Computed values

compound; case; method; remark; optical (vertical) defect level for charge +1 → 0, referenced to the valence band edge of GaAs [eV]; reorganization energy in the final charge state, q = +1 → 0 [eV]; optical (vertical) defect level for charge 0 → +1, referenced to the valence band edge of GaAs [eV]; reorganization energy in the final charge state, q = 0 → +1 [eV]; configuration coordinate displacement ΔQ for the +1/0 transition [amu^½ Å]
an As vacancy near the interface of HfO2 on GaAs(110); 5.0 Å into the GaAs from interface 1, the upper (110) face of GaAs against HfO2, at a site bonded to 4 Ga; HSE06; "one site in one model; a metastable level; this method missed its lab check; includes rebonding"; 1.24; 0.45; 0.36; 0.43; 6.0